DFT results

- ZrPt3Se8 [C2/m]: PBE+D3(BJ) lattice constant a 22.27 angstrom, b-axis length 3.753 angstrom, c 6.368 angstrom, volumetric mass density 8.481 g/cm^3, average nearest-neighbor distance ⟨d$_{NN}$⟩ 2.550 angstrom, cell angle beta (conventional cell) 105.7 deg
- Sc$_{2}$GaN$_{3}$ [#164], -1.6% uniaxial strain along [11-20]: PBEsol average lateral strain 0.439 %
- CaCo$_{4}$O$_{8}$ [#166]: PBE theoretical energy band gap 0.00 eV
- monoclinic Al2GaInZn2O8 [Pm], same cell size and shape as Cd2InGaAl2O8: PBE0@PBE (remark: doubtful: the step to a band edge, which was taken from another method's bands, may not hold here) theoretical energy band gap 3.85 eV